crystal	space group	case	theory	result
H2O2	P41212	-	HSE06 hybrid DFT	calculated band gap 7.3 eV
LaO4I	Cc	-	r2SCAN+D4	formation energy -1.9 eV/atom
lithium tungsten oxide Li4WO5	C2/m	-	r2SCAN+U	volume 9 Å³/atom
LiMgPdIn intermetallic	F-43m	-	r2SCAN meta-GGA	resistivity at 300 K of a square wire 8 nm wide in r2SCAN 16.8 μΩ cm
MgVFe4Si2	P4/mmm	-	GGA-PBEsol	mean linear thermal expansion at 300 K in the full quasi-harmonic approximation by PBEsol 8.9 10⁻⁶/K; share of the other modes' expansion at 300 K that stiffening modes cancel, by PBEsol 0.0 %
barium bismuth magnesium oxide Ba2BiMgO6	Fm-3m	-	r2SCAN meta-GGA	formation energy -2.2 eV/atom
cesium radium tin telluride Cs2Ra2SnTe	P2_1/m	-	HSE06 hybrid DFT	calculated band gap 0.4 eV
SrRh2O4	Pmmn	temperature: 300, grain: 20, mass of: Sr, mass: 40.1	Boltzmann equation in r2SCAN, with Sr's mass set to 40.1	share of the lattice thermal conductivity that is tunnelling between modes at 300 K by the Boltzmann equation in r2SCAN, with one element's mass changed 1 %; share of the heat-carrying phonons' scattering that is by four-phonon collisions at 300 K by the Boltzmann equation in r2SCAN, with one element's mass changed 4 %; free path beyond which half of the heat is carried at 300 K by the Boltzmann equation in r2SCAN, with one element's mass changed 54.6 nm; mean lattice thermal conductivity in grains of 20 nm at 300 K by the Boltzmann equation in r2SCAN, with one element's mass changed 8.01 W/(m K)